HSE06 run on monoclinic HfO2, Cr_{Hf} finished: closest chromium–oxygen distance, charge state -1 = 1.91 Å, Cr off-site displacement, q = -1 = 0.26 Å, closest chromium–oxygen distance, charge state -2 = 1.96 Å, Cr off-site displacement, q = -2 = 0.52 Å